DFT results

## barium nickel trioxide (BaNiO3) (P63mc, no. 186), vanadium-for-Ni substitution, 1 of 6 replaced
PBEsol+U results
theoretical HOMO-LUMO gap: 0.000 eV

## CsNa2Bi (P-3m1)
optB86b-vdW results
theoretical HOMO-LUMO gap: 0.000 eV

## CdGa4Bi4S (Cm), Zn substituting for Ga (site 4 of 4), 1 in 12
HSE06 results
theoretical HOMO-LUMO gap: 0.000 eV

## ZrTi2O6 (C2), neutral O vacancy (site 2 of 3), 36-atom cell
GW (G0W0@r²SCAN) results
theoretical HOMO-LUMO gap: 3.625 eV

## Y4CSn2 (I4/mmm)
HISS results
theoretical HOMO-LUMO gap: 0.000 eV

## Sb4 Te3 (R-3m, no. 166), Nb(Sb) (6-fold site), 1 of 28 replaced
r²SCAN results
remark: doubtful: the moment doesn't fit the electron count, so bands are partly filled on this k-mesh
theoretical HOMO-LUMO gap: 0.000 eV

## Mo3 S4 Te4 W1 (P-6m2, no. 187), S(Te)^× (site 2 of 2), 48-atom host supercell
HSE06 results
theoretical HOMO-LUMO gap: 0.000 eV

## S1 Se1 Zr1 (Pmn21, no. 31), Te(S) (site 2 of 2), 25% Te doping
LDA results
theoretical HOMO-LUMO gap: 0.000 eV

## Ta2Nb5N7 (P-6m2), P substituting for N (site 3 of 4), 14.3% P
optB88-vdW results
theoretical HOMO-LUMO gap: 0.000 eV

## Cl6 Fr2 Si1 (Fm-3m, no. 225), S(Cl), 1 of 24 replaced
r²SCAN0 results
theoretical HOMO-LUMO gap: 2.971 eV
cell spin magnetic moment: 1 μB
maximum site-projected spin moment: 0.532 μB

## Al2 In3 N5 (Imm2, no. 44), Va(In)^× (site 2 of 2), 30-atom host supercell
LDA results
theoretical HOMO-LUMO gap: 0.038 eV

## N15 O1 Pd8 (P1, no. 1), far configuration
AM05 results
theoretical HOMO-LUMO gap: 0.000 eV

## In2GaAlTe4 (I-42m), Pb substituting for In, 1 in 8
optB88-vdW results
theoretical HOMO-LUMO gap: 0.000 eV

## Ga6 N1 P5 (P3m1, no. 156), Va(Ga)^× (site 6 of 6), 48-atom host supercell
r²SCAN-L results
theoretical HOMO-LUMO gap: 0.000 eV

## Hf3 S10 Ti2, Cl(S) (site 3 of 5) in a sheet, 1 of 20 replaced
HSE06 results
theoretical HOMO-LUMO gap: 0.000 eV
maximum site-projected spin moment: 0.249 μB

## Cd1 S4 Zn3 (P-4m2, no. 115), As(S) (next to 2 Cd and 2 Zn), 12.5% As doping
PBEsol results
theoretical HOMO-LUMO gap: 0.000 eV